{"compound": "bare p(2×2) buckled-dimer (100) surface of germanium modified by adding 1.6 oxygen atoms per square nanometer", "system": "recoil ejection of O from the surface, 7.325 eV O recoil perpendicular to and away from the surface, site 0.10 Å below the outermost atom, 2 O–Ge surface bonds, cell area 1.28 nm², 0 K, one run", "method": "r2SCAN molecular dynamics", "atomic-sphere magnetic moment of the O at t = 5.93 fs [Bohr magnetons]": 0.00, "atomic-sphere magnetic moment of the O at t = 13.09 fs [Bohr magnetons]": 0.00, "atomic-sphere magnetic moment of the O at t = 22.77 fs [Bohr magnetons]": 1.20, "atomic-sphere magnetic moment of the O at t = 34.34 fs [Bohr magnetons]": 1.31, "atomic-sphere magnetic moment of the O at t = 47.28 fs [Bohr magnetons]": 1.37, "atomic-sphere magnetic moment of the O at t = 63.71 fs [Bohr magnetons]": 1.41}